rutile GeO2, Gd on the Ge site, chemical potentials referenced to the elemental phases
functional: rev-vdW-DF2 with HSE06 band edges
remark: the guest's 4f shell is frozen; not checked against measurements
formation energy (EF = Eg/2): -0.41 eV
favoured charge state with the Fermi energy at the middle of the band gap: -1 e

NbI5 on Si-terminated NbSi2(10-12) with 6.5 preadsorbed CH3 per nm², 1.53 nm² cell
functional: RPBE//rev-vdW-DF2
remark: the same calculation in rev-vdW-DF2 missed its lab check on clean surfaces; the surface itself rearranges; includes a transfer of charge that depends on the cell, and is probably overstated; an adsorbed state may be short-lived; it may split as it lands; may include a further rebuilding of the surface; it binds differently on the clean surface
change in E_ads with respect to the pristine surface (positive = less strongly bound): 1.46 eV